Simulation summary

We ran DFT (r2SCAN) on NpH3 (P-3m1) (+1.2% biaxial strain in the (0001) plane) (remark: doubtful: the result may have an error that comes from the set-up or the analysis) and found that its largest spin moment on one atom is 2.967 μB.
When anatase-type tin dioxide (I41/amd) is calculated with vdW-DF-cx (remark: doubtful: it includes the strain energy of another functional's geometry), the energy relative to the Pbcn structure is 83.98 meV/atom.
We ran DFT (LDA) on orthorhombic ClSeY (Pmmn) (remark: doubtful) and found that its hole mass (harmonic mean over directions) is 0.657 m_e.
We ran DFT-PBEsol on NiCo6Ge (P-6m2) (+1.5% biaxial strain in the (0001) plane, other dimensions held) and found that its density of states within about 0.2 eV of the Fermi level is 1.155 states/eV per atom, its spin polarisation near the Fermi level is -70.26 %, its largest spin moment on one atom is 1.502 μB, its energy relative to the unstrained cell is 7.908 meV/atom and its mean in-plane stress, positive in tension is 7.594 GPa.